{"formula": "BaMg2Bi2", "sg": "P-3m1", "xc": "LDA", "frequency of the lowest Γ-point optical mode (negative values denote imaginary frequencies) [cm^-1]": 52.15}
{"formula": "PdCoSi2", "sg": "P4/mmm", "xc": "PBE", "frequency of the lowest Γ-point optical mode (negative values denote imaginary frequencies) [cm^-1]": 51.10}
{"formula": "Cd2AsI", "sg": "R-3m", "xc": "LDA", "frequency of the lowest Γ-point optical mode (negative values denote imaginary frequencies) [cm^-1]": 35.23}
{"formula": "cotunnite-type calcium dihydride", "sg": "Pnma", "xc": "PBE", "frequency of the lowest Γ-point optical mode (negative values denote imaginary frequencies) [cm^-1]": 118.3, "average high-frequency dielectric constant": 4.452, "long-wavelength index of refraction (isotropic average)": 2.110}
{"formula": "tetragonal CsO2", "sg": "I4/mmm", "case": "+2% biaxial strain in the (001) plane", "xc": "PBEsol", "frequency of the lowest Γ-point optical mode (negative values denote imaginary frequencies) [cm^-1]": 108.7}
{"formula": "ordered PbHf0.5Ti0.5O3", "sg": "R3m", "xc": "MACE-MPA-0 (machine-learned potential)", "frequency of the lowest Γ-point optical mode (negative values denote imaginary frequencies) [cm^-1]": -31.04}
{"formula": "ordered Hf0.5Ti0.5N", "sg": "P4/mmm", "case": "at the lattice parameters of HfZrN2", "xc": "PBEsol", "frequency of the lowest Γ-point optical mode (negative values denote imaginary frequencies) [cm^-1]": 177.1}
{"formula": "TaMo", "sg": "Cmmm", "xc": "PBEsol", "frequency of the lowest Γ-point optical mode (negative values denote imaginary frequencies) [cm^-1]": 172.8}
{"formula": "ZnGeBr6", "case": "atomically thin sheet", "xc": "PBEsol", "frequency of the lowest Γ-point optical mode (negative values denote imaginary frequencies) [cm^-1]": 59.43}
{"formula": "TiBiSc2O6", "sg": "R3", "xc": "PET-OMat-S (machine-learned potential)", "frequency of the lowest Γ-point optical mode (negative values denote imaginary frequencies) [cm^-1]": 80.34}
{"formula": "ordered In0.5Al0.5P0.5Sb0.375As0.125", "sg": "R3m", "case": "+0.5% biaxial strain parallel to (0001)", "xc": "PET-MAD-S 1.6 (machine-learned potential)", "frequency of the lowest Γ-point optical mode (negative values denote imaginary frequencies) [cm^-1]": 41.51}
{"formula": "mercury monoxide (HgO)", "sg": "P3_221", "case": "-0.75% biaxial strain parallel to (0001)", "xc": "PBE+D3(BJ)", "frequency of the lowest Γ-point optical mode (negative values denote imaginary frequencies) [cm^-1]": 37.57}
{"formula": "BaHfO2F2", "sg": "R3m", "xc": "SevenNet-0 (machine-learned potential)", "frequency of the lowest Γ-point optical mode (negative values denote imaginary frequencies) [cm^-1]": 60.65}
{"formula": "Pb2ZrNbO6", "sg": "P4/mmm", "xc": "SevenNet-l3i5 (machine-learned potential)", "frequency of the lowest Γ-point optical mode (negative values denote imaginary frequencies) [cm^-1]": -116.0}
{"formula": "Ca2HfSnO6", "sg": "P4/mmm", "xc": "PBEsol", "frequency of the lowest Γ-point optical mode (negative values denote imaginary frequencies) [cm^-1]": -145.6, "average high-frequency dielectric constant": 4.289}
{"formula": "ZrPdS4", "sg": "P2/m", "case": "+1.2% biaxial strain in the (100) plane", "xc": "rVV10", "frequency of the lowest Γ-point optical mode (negative values denote imaginary frequencies) [cm^-1]": -76.38}
{"formula": "Al3SbAs2", "sg": "Imm2", "xc": "PET-OMat-S (machine-learned potential)", "frequency of the lowest Γ-point optical mode (negative values denote imaginary frequencies) [cm^-1]": 75.12}
{"formula": "Cr3Si-type Nb3Pt", "case": "under an applied pressure of 2 GPa", "xc": "PET-OMat-S (machine-learned potential)", "frequency of the lowest Γ-point optical mode (negative values denote imaginary frequencies) [cm^-1]": 106.0}
{"formula": "GeSiN2O", "sg": "P2_1", "case": "+0.75% biaxial strain parallel to (010)", "xc": "PBEsol", "frequency of the lowest Γ-point optical mode (negative values denote imaginary frequencies) [cm^-1]": 156.4, "average high-frequency dielectric constant": 3.704, "long-wavelength index of refraction (isotropic average)": 1.925}
{"formula": "Sb4Te2Se", "sg": "R-3m", "xc": "PET-MAD-S 1.6 (machine-learned potential)", "remark": "doubtful: it relaxed to a cell whose proportions differ from the given one's by over 8%", "frequency of the lowest Γ-point optical mode (negative values denote imaginary frequencies) [cm^-1]": 22.32}
{"formula": "As2Se3", "case": "sheet, +2.4% biaxial strain in its plane", "xc": "r²SCAN", "remark": "doubtful: it relaxed to a cell whose proportions differ from the given one's by over 8%", "frequency of the lowest Γ-point optical mode (negative values denote imaginary frequencies) [cm^-1]": 26.20}
{"formula": "ordered W0.5Mo0.5SSe", "sg": "P-6m2", "case": "ε_[1-100] = +2%, uniaxial", "xc": "r2SCAN+rVV10", "frequency of the lowest Γ-point optical mode (negative values denote imaginary frequencies) [cm^-1]": 23.93}
{"formula": "Cu2ZnGeTe4", "sg": "I-42m", "xc": "PBEsol", "frequency of the lowest Γ-point optical mode (negative values denote imaginary frequencies) [cm^-1]": 51.28}
{"formula": "ordered Sn0.25Si0.75", "sg": "P3m1", "case": "at the lattice parameters of GeSi3", "xc": "PBE", "frequency of the lowest Γ-point optical mode (negative values denote imaginary frequencies) [cm^-1]": 37.59}